## antipolar Pbca HfO$_{2}$ (100) slab in vacuum (6 cation layers), planes indexed in a 10.0 × 5.2 × 5.0 Å lattice, strained by +3% along both in-plane axes, bare surfaces
r²SCAN+rVV10 results
remark: not checked against measurements
excess energy of the equally strained parent bulk over the zero-strain bulk monoclinic polymorph (P21/c): 105.0 meV per cation

## a free-standing (110) film of 6 cation layers cut from tetragonal (P42/nmc) Hf0.5Zr0.5O2, indexed on a 3.6 × 3.6 × 5.2 Å cell, Hf and Zr in alternate planes, at -3% biaxial strain, bare
r²SCAN+rVV10 results
remark: not checked against measurements
excess energy of the equally strained parent bulk over the zero-strain bulk monoclinic polymorph (P21/c): 188.8 meV per cation

## unsupported 8-cation-layer ZrO$_{2}$ (100) slab cleaved from the tetragonal P42/nmc phase, planes indexed in a 3.6 × 3.6 × 5.2 Å lattice, strained by +3% along both in-plane axes, bare surfaces
PBEsol on r²SCAN+rVV10 geometries results
remark: not checked against measurements
excess energy of the equally strained parent bulk over the zero-strain bulk monoclinic polymorph (P21/c): 137.8 meV per cation